compound & space group & case & theory & result \\
\hline
molybdenum ditelluride (MoTe2) & P-6m2 & neutral molybdenum vacancy (V_Mo) (site 2 of 3), supercell size: 48 atoms & r²SCAN+rVV10 & theoretical electronic gap between occupied and empty levels 0.000 eV \\
tetracalcium trialuminate (Ca4Al6O13) & I-43m & rhodium-on-aluminum substitution (Rh_Al), 1 in every 12 substituted & hybrid DFT (HSE06) & theoretical electronic gap between occupied and empty levels 2.532 eV; cell spin magnetic moment 2 μ_B; highest spin moment of any atom 1.206 μ_B \\